{"compound": "orthorhombic RhZrHf", "space_group": "Cmcm", "method": "r2SCAN meta-GGA", "elastic modulus c44 [GPa]": 70.3, "elastic modulus c55 [GPa]": 50.5, "elastic modulus c66 [GPa]": 71.1}
{"compound": "tetragonal GaCoMn", "space_group": "I4mm", "method": "r2SCAN meta-GGA", "elastic modulus c11 [GPa]": 210, "elastic modulus c12 [GPa]": 136, "elastic modulus c13 [GPa]": 130, "elastic modulus c33 [GPa]": 198, "elastic modulus c44 [GPa]": 107, "elastic modulus c66 [GPa]": 118}
{"compound": "trigonal SnRu₃Sc₂", "space_group": "P3̄m1", "method": "r2SCAN meta-GGA", "elastic modulus c11 [GPa]": 270, "elastic modulus c12 [GPa]": 120, "elastic modulus c13 [GPa]": 121, "elastic modulus c33 [GPa]": 291, "elastic modulus c44 [GPa]": 81.2, "elastic modulus c14 [GPa]": 4.9}
{"compound": "orthorhombic In₅PdCa₆", "space_group": "Immm", "method": "r2SCAN meta-GGA", "elastic modulus c11 [GPa]": 79.7, "elastic modulus c12 [GPa]": 34.0, "elastic modulus c13 [GPa]": 8.3, "elastic modulus c22 [GPa]": 53.3, "elastic modulus c23 [GPa]": 34.4, "elastic modulus c33 [GPa]": 81.1}
{"compound": "orthorhombic Ta₄FeCoO₁₂", "space_group": "Cmmm", "method": "r²SCAN+U", "elastic modulus c11 [GPa]": 419, "elastic modulus c12 [GPa]": 29.8, "elastic modulus c13 [GPa]": 149, "elastic modulus c22 [GPa]": 408, "elastic modulus c23 [GPa]": 157, "elastic modulus c33 [GPa]": 372}
{"compound": "monoclinic Ag₂YSbS₄", "space_group": "P2/m", "method": "r2SCAN meta-GGA", "elastic modulus c44 [GPa]": 28.7, "elastic modulus c55 [GPa]": 16.5, "elastic modulus c66 [GPa]": 13.0, "elastic modulus c15 [GPa]": 3.6, "elastic modulus c25 [GPa]": -0.9, "elastic modulus c35 [GPa]": -11.9}
{"compound": "filled skutterudite Fe₄NdP₁₂", "method": "r2SCAN meta-GGA", "elastic modulus c11 [GPa]": 347, "elastic modulus c12 [GPa]": 74.0, "elastic modulus c44 [GPa]": 125}
{"compound": "monoclinic GaAg₂CaF₈", "space_group": "P2/m", "method": "r2SCAN meta-GGA", "elastic modulus c46 [GPa]": 4.9}
{"compound": "orthorhombic La₂GeSi₂", "space_group": "Cmcm", "method": "r2SCAN meta-GGA", "elastic modulus c11 [GPa]": 98.1, "elastic modulus c12 [GPa]": 47.7, "elastic modulus c13 [GPa]": 56.1, "elastic modulus c22 [GPa]": 163, "elastic modulus c23 [GPa]": 44.0, "elastic modulus c33 [GPa]": 112}
{"compound": "rhombohedral SnFeCo₂O₆", "space_group": "R3", "method": "r²SCAN+U", "elastic modulus c15 [GPa]": 2.9}
{"compound": "monoclinic Sr₂CuB₂O₆", "space_group": "C2/m", "method": "r2SCAN meta-GGA", "elastic modulus c46 [GPa]": -9.3}
{"compound": "orthorhombic CaGaO₄B", "space_group": "Ccc2", "method": "r2SCAN meta-GGA", "elastic modulus c11 [GPa]": 107, "elastic modulus c12 [GPa]": 80.1, "elastic modulus c13 [GPa]": 59.8, "elastic modulus c22 [GPa]": 124, "elastic modulus c23 [GPa]": 56.3, "elastic modulus c33 [GPa]": 178}
{"compound": "monoclinic CrMgSi₂O₆", "space_group": "C2/c", "method": "r²SCAN+U", "elastic modulus c46 [GPa]": -1.0}
{"compound": "orthorhombic IrNi₃", "space_group": "Pmmn", "method": "r2SCAN meta-GGA", "elastic modulus c44 [GPa]": 91.7, "elastic modulus c55 [GPa]": 51.2, "elastic modulus c66 [GPa]": 61.0}
{"compound": "monoclinic ordered Mg₀.₅Zn₀.₅Pd₂", "space_group": "C2/m", "method": "r2SCAN meta-GGA", "elastic modulus c44 [GPa]": 60.3, "elastic modulus c55 [GPa]": 65.6, "elastic modulus c66 [GPa]": 81.9, "elastic modulus c15 [GPa]": -30.2, "elastic modulus c25 [GPa]": 9.5, "elastic modulus c35 [GPa]": 23.7}
{"compound": "orthorhombic Ir₄MnV₃", "space_group": "Cmmm", "method": "r2SCAN meta-GGA", "elastic modulus c11 [GPa]": 386, "elastic modulus c12 [GPa]": 193, "elastic modulus c13 [GPa]": 223, "elastic modulus c22 [GPa]": 365, "elastic modulus c23 [GPa]": 189, "elastic modulus c33 [GPa]": 342}
{"compound": "monoclinic VTiO₄", "space_group": "Pm", "method": "r²SCAN+U", "elastic modulus c44 [GPa]": 36.3, "elastic modulus c55 [GPa]": 71.3, "elastic modulus c66 [GPa]": 62.6, "elastic modulus c15 [GPa]": -1.9, "elastic modulus c25 [GPa]": -3.4, "elastic modulus c35 [GPa]": -10.4}
{"compound": "monoclinic ordered Y₂BiTe₀.₅Se₀.₅", "space_group": "P2/m", "method": "r²SCAN+rVV10", "elastic modulus c11 [GPa]": 117, "elastic modulus c12 [GPa]": 34.3, "elastic modulus c13 [GPa]": 51.0, "elastic modulus c22 [GPa]": 116, "elastic modulus c23 [GPa]": 49.9, "elastic modulus c33 [GPa]": 101}
{"compound": "monoclinic Sn₈Au₃Pd₂", "space_group": "P2/m", "method": "r2SCAN meta-GGA", "elastic modulus c11 [GPa]": 120, "elastic modulus c12 [GPa]": 71.1, "elastic modulus c13 [GPa]": 50.1, "elastic modulus c22 [GPa]": 81.3, "elastic modulus c23 [GPa]": 67.1, "elastic modulus c33 [GPa]": 137}
{"compound": "orthorhombic RhScB₄", "space_group": "Cmmm", "method": "r2SCAN meta-GGA", "elastic modulus c44 [GPa]": 157, "elastic modulus c55 [GPa]": 101, "elastic modulus c66 [GPa]": 178}
{"compound": "Ti2MoSi6", "space_group": "C222", "method": "r2SCAN meta-GGA", "elastic modulus c44 [GPa]": 128, "elastic modulus c55 [GPa]": 127, "elastic modulus c66 [GPa]": 159}
{"compound": "Cs3RhCl6", "space_group": "C2/m", "method": "r²SCAN+rVV10", "elastic modulus c11 [GPa]": 31.6, "elastic modulus c12 [GPa]": 8.2, "elastic modulus c13 [GPa]": 18.5, "elastic modulus c22 [GPa]": 31.4, "elastic modulus c23 [GPa]": 20.4, "elastic modulus c33 [GPa]": 28.3}
{"compound": "AgC2S2O6F6", "space_group": "P-1", "method": "r²SCAN+rVV10", "elastic modulus c11 [GPa]": 41.5, "elastic modulus c12 [GPa]": 9.3, "elastic modulus c13 [GPa]": 9.4, "elastic modulus c22 [GPa]": 22.5, "elastic modulus c23 [GPa]": 10.8, "elastic modulus c33 [GPa]": 38.8}
{"compound": "triclinic CuC₆H₈O₄·2H₂O", "space_group": "P1̄", "method": "r²SCAN+rVV10", "elastic modulus c24 [GPa]": -3.0, "elastic modulus c25 [GPa]": 8.3, "elastic modulus c26 [GPa]": -10.3, "elastic modulus c34 [GPa]": -38.9, "elastic modulus c35 [GPa]": 38.2, "elastic modulus c36 [GPa]": -19.3}